mBEEF predicts that SnSi$_4$Ge$_4$C (#8) (remark: doubtful: it includes the strain energy of another functional's geometry) has a mixing enthalpy with respect to Cm SnSi$_8$C and Cm SnGe$_8$C of -19.61 meV per atom.